Computed values

According to PBEsol on HSE06 geometries, a silicon–silicon defect pair (Si_Hf–Si_Hf) in baddeleyite-type HfO2 (charge +1, spin 1/2, about C1 symmetry, nucleus: Si with 4 O at 1.65 to 1.71 Å, part of the defect, 3.2 Å from the atom with the most spin) (remark: the isotropic part lacks core polarization) has an isotropic hyperfine constant a(²⁹Si) of 0.27 MHz and an anisotropic ²⁹Si hyperfine constant b (A∥ = a + 2b) of -0.26 MHz.
According to r2SCAN, an O atom (bonded to 2 In and 1 Ga; 3.98 Å from the defect) at an O vacancy holding one H (charge +1; as H on metal; the missing O was bonded to 4 In; nearest metals In at 2.2 Å, In at 2.2 Å, In at 2.4 Å, In at 2.6 Å and In at 3.6 Å) in amorphous InGaO_x (In/Ga = 2/1) (remark: such values missed their lab check; a learned potential made the glass; the sign means little, as η is near 1) has a C_Q (e²qQ/h) of ¹⁷O of -3.99 MHz and an electric field gradient asymmetry parameter of 0.98.
At the PBEsol level, the solute Co on the (0001) surface of Ru [P63/mmc] (unreconstructed, with the A step (close-packed, with a square microfacet), on the vicinal (01-19) surface with terraces 10.5 Å wide on average, between A and B steps in turn, one Co per 8.1 Å of step, with Co in place of a step-edge Ru atom) (remark: converged only to about 0.04 eV) shows a ΔΦ relative to the clean surface of 0.01 eV.
At the r2SCAN+rVV10//rev-vdW-DF2 level, the elementary step CH3CH2I* → CH3CHI* + H* on F-covered Mo(110) with 10.7 preadsorbed F atoms per nm² (1.12 nm² surface supercell) (remark: the same calculation in rev-vdW-DF2 missed its lab check on clean surfaces' barriers; the layer has a lower arrangement that the search missed; the layer rearranges into a higher form than its reference, and a lower one may exist; the clean surface's value is doubtful) shows a transition-state energy relative to that on the clean surface, both referenced to the gas phase of 1.35 eV.
At the harmonic transition-state theory on rev-vdW-DF2 level, the reaction Ru(acac)2(CO)2* → Ru(acac)2(CO)* + CO* on Al-terminated RuAl(100) precovered with 1.9 CH3CH(CH2)CH3 per nm² (1.61 nm² cell, acac: acetylacetonate) (remark: this method missed its lab check on clean surfaces' barriers; may be too fast, as any rise to the separated fragments isn't counted) shows a log10 of the forward rate coefficient in s⁻¹ at 200 °C of 1.9, a log10 of the forward rate coefficient in s⁻¹ at 300 °C of 3.6, a log10 of the forward rate coefficient in s⁻¹ at 400 °C of 4.8 and a log10 of the unblocked reaction probability per gas-surface encounter at 300 °C (no blocking by the layer) of 0.0.
According to optB88-vdW//rev-vdW-DF2, the reaction Mo(N(CH3)2)4* → Mo(N(CH3)2)3* + N(CH3)2* on Si-terminated tetragonal MoSi2(112) precovered with 4.8 H per nm² (1.65 nm² surface supercell) (remark: the same calculation in rev-vdW-DF2 missed its lab check on clean surfaces' barriers; the saddle has no imaginary mode on a rigid slab; the surface itself rearranges; any barrier to entering the layer is left out) has a saddle-point energy with respect to the gaseous reactant of -2.78 eV.
According to rev-vdW-DF2, the band of the Si-O stretch of OH bonded to Si (mixed with the motion of the slab's own bonds; bend of OH bonded to Si; the higher in wavenumber of 2 such; 7 modes per cell) at the reacting site before the step Zr-O-H* + HfCl4 → Zr-O-HfCl3* + HCl (earlier: ZrCl4 binds at O-H and loses Cl as HCl, then H2O replaces the grafted group's Cl with OH, releasing HCl (three times)) on hydroxylated α-cristobalite SiO2(101) (single silanols, 4.9 OH/nm²) (1.6 nm² supercell) (remark: not checked against measurements) has an IR band intensity per simulation cell (electric field along the surface normal) of 470 km/mol.
At the optB88-vdW//rev-vdW-DF2 level, the reaction AlI* → Al* + I* on Al/Co-terminated CoAl(110) precovered with 6.6 O per nm² (0.91 nm² cell) (remark: this method puts whole depositions too far uphill) shows an energy change of the surface reaction, each species adsorbed on its own of 0.40 eV.
At the optB88-vdW//rev-vdW-DF2 level, the reaction Ir(hfac)(CO)2(g) + 5/3 O3(g) → Ir(s) + 5/2 CF2O(g) + 2 CO2(g) + 5/2 CO(g) + HF(g) (hfac: hexafluoroacetylacetonate) (remark: this method missed its lab check, putting depositions too far uphill) shows a ΔE_elec of reaction of -10.78 eV, a Gibbs reaction energy at 200 °C, all gases at 1 bar each of -14.94 eV, a Gibbs reaction energy at 300 °C, all gases at 1 bar each of -15.76 eV and a Gibbs reaction energy at 400 °C, all gases at 1 bar each of -16.57 eV.
According to PBEsol on HSE06 geometries, a silicon–magnesium defect pair (Si_Al–Mg_Al) in α-Al2O3 (charge -1, spin 1/2, about C1 symmetry, nucleus: O with 1 Si at 1.74 Å and 3 Al at 1.87 to 2.12 Å, 1.74 Å from the atom with the most spin) (remark: this charge is never the stable one) has an isotropic hyperfine parameter a for ¹⁷O of -114 MHz, an anisotropic part b of the ¹⁷O hyperfine interaction (A∥ = a_iso + 2b) of -7.50 MHz, an e²qQ/h for ¹⁷O of -2.93 MHz and a net spin within the atom's Voronoi cell of 0.055 electrons.
According to r2SCAN on HSE06 geometries, N on O's site next to N on O's site in Si2N2O [Cmc21] (charge +1, spin 1/2, about Cs symmetry, nucleus: N with 1 N at 1.37 Å and 2 Si at 1.84 Å, part of the defect, 1.37 Å from the atom with the most spin) (remark: in a test radical the isotropic part was over 25% off the all-electron value) has a ¹⁴N isotropic hyperfine coupling constant of 25.7 MHz and a ¹⁴N anisotropic hyperfine constant b (A∥ = a + 2b) of 21.1 MHz.
At the r2SCAN+rVV10 with HSE06 band edges level, interstitial nickel in Al2SbAs [#115] (ordered alloy) (remark: a lower state may be missing) shows a ZPL (e⁻ capture at q = +1) of 1.02 eV, a structural relaxation energy after a defect of charge +1 captures an electron of 0.14 eV, an average vibrational quantum for electron capture by a centre of charge +1 of 35 meV, a lower limit on the Huang–Rhys factor for electron capture by a center of charge +1 of 4.0, a classical activation energy for non-radiative electron capture by a centre of charge +1 of 1.36 eV and a PL FWHM (300 K, electron capture, initial charge +1) of 0.22 eV.
According to r2SCAN, an O atom (bonded to 1 In, 1 Ga and 2 Zn; 2.87 Å from the defect) at an O vacancy (charge 0; the missing O was bonded to 2 In and 2 Ga; nearest metals In at 1.9 Å, Ga at 2.1 Å, Ga at 2.2 Å, In at 2.4 Å and Zn at 2.9 Å) in amorphous phase of In-Ga-Zn-O with 2:1:2 cation stoichiometry (remark: not checked against measurements; a learned potential made the glass; it may ionize in a larger cell; with the core hole its sign may differ) has an initial-state chemical shift of the O 1s binding energy from its mean in the defect-free film of 0.00 eV and a change in the atom's initial-state O 1s binding energy on introducing the defect of 0.11 eV.
According to PBEsol on HSE06 geometries, a chromium–gold defect pair (Cr_i–Au_Si) in Si-I (charge 0, spin 3/2, about C3v symmetry, nucleus: Cr with 9 Si at 2.51 to 2.75 Å and 1 Au at 2.61 Å, part of the defect and with the most spin) (remark: may be spin-contaminated; sensitive to the k-mesh) has a net spin within the atom's Voronoi cell of 2.652 electrons.
At the r2SCAN+rVV10 on rescaled r2SCAN geometries level, P bound to the Al vacancy in Al3Ni2 [#164] (lowest-energy V_Al site, P coordination: 5 Ni + 6 Al, incl. E_f(V_Al), μ_P from PH3 with H2 released, μ_Al from pure Al) (remark: not checked against measurements) shows a solution energy without ZPE correction of 0.28 eV and a solution energy including r2SCAN zero-point energy of 0.08 eV.
According to PBEsol (partly with r2SCAN force constants) + T-matrix, Ge on B's site in zinc-blende BP [F-43m] (charge +1) (remark: not checked against measurements; from a small supercell, whose images affect the defect strongly) has a lowest phonon resonance frequency (sharp or broad resonance) in the scattering phase shifts of 4.8 THz.
According to harmonic transition-state theory on r2SCAN+rVV10//rev-vdW-DF2, the reaction Ti(N(CH3)2)3(Cp)* → Ti(cyclo[CCHCHCHCH])(N(CH3)2)3* + H* on Si-terminated C54-TiSi2(111) precovered with 8.8 Si per nm² (1.82 nm² surface supercell) (remark: the same calculation in rev-vdW-DF2 missed its lab check on clean surfaces' barriers; the search may have missed a lower arrangement of the layer; the barrier may be too low, as DFT didn't follow the whole path; may be too fast, as any rise to the separated fragments isn't counted) has a log10 of the forward rate coefficient in s⁻¹ at 200 °C of 2.1, a log10 of the forward rate coefficient in s⁻¹ at 300 °C of 4.0, a log10 of the forward rate coefficient in s⁻¹ at 400 °C of 5.3 and a log10 of the reaction probability per incident gas molecule at 300 °C of -3.2.
According to HSE06, a vacancy–tungsten defect pair (V_Zn–W_In) in ZnGaInO4 [#10] (ordered-cation cell, In site, coordination number 6 (O), d_avg = 2.19 Å, M = 1 μB (q = +2), M = 0 μB (q = +1)) (remark: such values missed their lab check) has a PL FWHM (0 K, electron capture, initial charge +2) of 0.47 eV.
According to r2SCAN, an indium–arsenic defect pair (In_Ge–As_Ge) in diamond-cubic Ge (experimental lattice constants, q = 0) has a mean Bader charge per atom for 3 Ge atoms lying 3.1 Å from the defect center of 0.12 e, a mean Bader charge per atom for 3 Ge atoms lying 3.2 Å from the defect center of -0.13 e, a mean Bader charge per atom for 2 Ge atoms lying 4.2 Å from the defect center of 0.00 e and a mean Bader charge per atom for 6 Ge atoms lying 5.1 Å from the defect center of 0.00 e.
According to r2SCAN, O trapped at a vacancy of C in Mo2C [Pbcn] (O next to 6 Mo) has an O LVM energy (lowest of 3 modes, fixed host) of 41 meV, an energy quantum of the second-highest of the three localised oxygen vibrations with the host held fixed of 49 meV and a vibrational quantum hν of O in a rigid host (stiffest of three modes) of 53 meV.
At the r2SCAN+rVV10 level, gadolinium and silicon co-doped monoclinic HfO2 (P21/c) on 12.5% and 6.25% of cation sites respectively, with 3.12% of O sites vacant for charge compensation (0 GPa, Hf26Gd4Si2O62 quasirandom supercell, single configuration) (remark: not checked against measurements; the polar phase is strongly distorted) shows an energy relative to the polar orthorhombic Pca2_1 phase of 0.6 meV per formula unit.
At the r2SCAN+rVV10 level, Ca/Sn co-substituted GaN in the layered hexagonal phase, kept flat, with cation-site fractions of 4.17% and 4.17%, respectively (0 GPa, Ga44Ca2Sn2N48 quasirandom supercell, single configuration) shows a mean Bader charge on Ga atoms of 1.70 e, a mean Bader charge on Ca atoms of 1.42 e, a mean Bader charge on Sn atoms of 2.15 e and a mean Bader charge on N atoms of -1.70 e.
According to PBEsol, non-polar orthorhombic HfO2 (space group Pbcn) co-doped with 3.12 cat.% Si and 3.12 cat.% Sn (0 GPa, Hf30SiSnO64 quasirandom supercell, single configuration) (remark: not checked against measurements) has an energy relative to the polar orthorhombic Pca2_1 phase of 32.4 meV per formula unit.
At the HSE06 level, Pt adatom on freestanding monolayer 1T-ZrS2 (remark: a hybrid suits the metal reservoir poorly; not checked against measurements) shows a formation enthalpy of the neutral defect with respect to fcc Pt of 0.67 eV.